Calculated properties

Compound; Case; Functional; Remark; Result
reaction Mo(CH2CHCH2)Cp(CO)2* → Mo(CH2CHCH)Cp(CO)2* + H* on Mo(110) precovered with 1.7 CH2CHCH2 per nm²; slab area 1.75 × 10⁻¹⁴ cm² per cell; r2SCAN+rVV10//rev-vdW-DF2; the same calculation in rev-vdW-DF2 missed its lab check on clean surfaces' barriers; "TS energy vs. gas-phase reactant -4.81 eV; difference in gas-referenced transition-state energy between the covered and clean surfaces (covered − clean) 0.03 eV"
reaction Ti(CH3)2Cp2* → Ti(cyclo[CCHCHCHCH])(CH3)2(Cp)* + H* on Si-terminated C54-TiSi2(111) precovered with 17.6 Ti per nm²; slab area 1.82 × 10⁻¹⁴ cm² per cell; RPBE//rev-vdW-DF2; "the program warned about an electronic state; the barrier may be too low, as DFT didn't follow the whole path"; TS energy vs. gas-phase reactant -0.63 eV